Simulation summary

alpha-Bi2O3 [P21/c], (010) surface, 12.1 Å film / PBEsol / specific surface energy 0.38 J m-2
VWN$_2$ (vanadium tungsten nitride) [Imm2, orthorhombic], (100) surface plane, 5.6-Å-thick slab / PBEsol / specific surface energy 2.99 J m-2
zinc-blende HgSe [F$\bar{4}$3m, cubic], (110) surface plane, 20.0-Å-thick slab / PBEsol (remark: doubtful: it includes the strain energy of another functional's geometry) / specific surface energy 0.21 J m-2
NiAs-type IrSn [P63/mmc], (10-10) surface, 3.5 Å film / PET-OMat-S (machine-learned potential) / specific surface energy 1.23 J m-2
Pd [Fm-3m], (111) surface, 9.1 Å film / MEAM (force field) / specific surface energy 1.43 J m-2 [experimental value: Pd (fcc, Fm-3m): mean surface energy 2.1 J/m²]
Li$_2$Mg$_4$CoAu intermetallic [R$\bar{3}$m, rhombohedral], (11$\bar{2}$0) surface plane, 11.3-Å-thick slab / WC (remark: doubtful: it includes the strain energy of another functional's geometry) / specific surface energy 1.14 J m-2
CN$_2$NbZr$_2$ [Imm2, orthorhombic], (010) surface plane, 9.1-Å-thick slab / LDA (remark: doubtful: it includes the strain energy of another functional's geometry) / specific surface energy 1.78 J m-2
Mg2Zn3O5 [C2/m], (100) surface, 6.8 Å film / rigid-ion Morse (force field) / specific surface energy 1.41 J m-2
corundum-type O$_3$Ti$_2$ [R$\bar{3}$c, rhombohedral], (0001) surface plane, 4.6-Å-thick slab / WC / specific surface energy 1.40 J m-2
MnP-type PdSi [Pnma, orthorhombic], (001) surface plane, 12.3-Å-thick slab / PET-MAD-S 1.6 (machine-learned potential) / specific surface energy 1.62 J m-2
TlGaTe$_2$ (thallium gallium telluride) [I4/mcm, tetragonal], (101) surface plane, 5.3-Å-thick slab / LAK (remark: doubtful: it includes the strain energy of another functional's geometry) / specific surface energy 0.13 J m-2
perovskite O$_3$SnSr [Pnma, orthorhombic], (001) surface plane, 11.6-Å-thick slab / CHGNet 0.3.0 (machine-learned potential) / specific surface energy 0.89 J m-2
Cu2As [P4/nmm], (001) surface, 11.9 Å film / PBE+D3(BJ) (remark: doubtful: it includes the strain energy of another functional's geometry) / specific surface energy 1.34 J m-2
ordered In$_{0.6}$Al$_{0.4}$P$_{0.4}$As$_{0.6}$ [R3m, rhombohedral], (11$\bar{2}$0) surface plane, 6.2-Å-thick slab / PBEsol / specific surface energy 0.72 J m-2
CNNbTa [P3m1, trigonal], (11$\bar{2}$0) surface plane, 4.5-Å-thick slab / PBE / specific surface energy 2.78 J m-2
black orthorhombic CsI$_3$Pb, (010) surface plane, 7.3-Å-thick slab / WC (remark: doubtful: it includes the strain energy of another functional's geometry) / specific surface energy 0.23 J m-2
NiAl [Pmmn], (001) surface, 20.4 Å film / EAM (force field) / specific surface energy 1.70 J m-2
ordered In$_{0.5}$Ga$_{0.5}$N [Pmc2$_1$, orthorhombic], (010) surface plane, 5.8-Å-thick slab / PBEsol / specific surface energy 1.45 J m-2
Au$_2$In$_3$Sn intermetallic [R$\bar{3}$m, rhombohedral], (10$\bar{1}$1) surface plane, 8.0-Å-thick slab / SevenNet-l3i5 (machine-learned potential) / specific surface energy 0.39 J m-2
PtCu intermetallic [C2/m, monoclinic], (100) surface plane, 14.6-Å-thick slab / PBEsol / specific surface energy 2.18 J m-2
Pt$_3$Hg intermetallic [Pm$\bar{3}$m, cubic], (111) surface plane, 9.2-Å-thick slab / PBEsol / specific surface energy 1.26 J m-2
L12 Ni$_3$Pt [Pm$\bar{3}$m, cubic], (111) surface plane, 8.4-Å-thick slab / EAM (force field) / specific surface energy 2.24 J m-2
MnP-type GeNi, (100) surface plane, 10.8-Å-thick slab / MACE-MPA-0 (machine-learned potential) / specific surface energy 1.56 J m-2
ordered Ga$_{0.4}$Al$_{0.6}$P$_{0.4}$As$_{0.6}$ [Cm, monoclinic], (010) surface plane, 7.9-Å-thick slab / LDA (remark: doubtful: it includes the strain energy of another functional's geometry) / specific surface energy 0.95 J m-2